Calculations on the reaction Hf(NMe2)4 → Hf(NMe2)3* + NMe2* (Hf(NMe2)4 = tetrakis(dimethylamido)hafnium) at a full inhibitor layer of butanethiol (bound by BuSH → C4H9S* + ½ H2; 6.5 per nm²), less one molecule per cell, on pristine (110) surface of NiAl (0.92 nm² of surface per supercell) with r2SCAN+rVV10 (remark: not checked against measurements; a product has no bond to the surface, and might desorb; a surface atom is drawn up, over an unknown barrier; includes a rearrangement of the surface; the inhibitors move aside, over an unknown barrier; the reference layer relaxed to a lower form) yield a reaction energy to the adsorbed products, relative to the separated reactants of 1.50 eV.
With optB88-vdW//r2SCAN+rVV10, we obtain for the reaction 2 PC8H18O3* → PC8H18O2* + PC8H17O3* + HO* at a full inhibitor layer of octylphosphonic acid (bound by OctPO3H2 → PC8H18O3* + ½ H2; 5.4 per nm²) on clean Cu(111) (1.48 nm² of surface per supercell) (remark: r2SCAN+rVV10 missed its lab check on layers' densities and losses; other bonds change too; the products may lie far above their lowest places) a reaction energy to the adsorbed products of 2.22 eV.
Calculations on the reaction Hf(NMe2)4 → HfC8H24N4(H)* (in which the surface's O-H bond parts, with what it took from the surface in brackets; Hf(NMe2)4 = tetrakis(dimethylamido)hafnium) at a full inhibitor layer of (dimethylamino)dimethyl(3,3,3-trifluoropropyl)silane (bound by SiMe2(C2H4CF3)(NMe2) + H* → SiC5H10F3* + C2H7N; 1.7 per nm²) on amorphous HfO2 with 6.7 OH per nm² (1.19 nm² cell) with r2SCAN+rVV10 (remark: not checked against measurements; a product has no bond to the surface, and might desorb; one patch of a glass that a learned potential made) yield a reaction energy to the adsorbed products, relative to the separated reactants of -0.33 eV.
With r2SCAN+rVV10, we obtain for the reaction [C4H9S]* + Zr(NMe2)4 → NMe2* + [C4H9S]Zr(NMe2)3 (Zr(NMe2)4 = tetrakis(dimethylamido)zirconium) at a full inhibitor layer of butanethiol (bound by BuSH + OH* → C4H9S* + H2O; 3.0 per nm²), less one molecule per cell, on hydroxylated monoclinic ZrO2(-111), with 4.5 bridging OH per nm² (1.33 nm² cell) (remark: not checked against measurements) a reaction energy between isolated reactants and isolated products of 0.50 eV.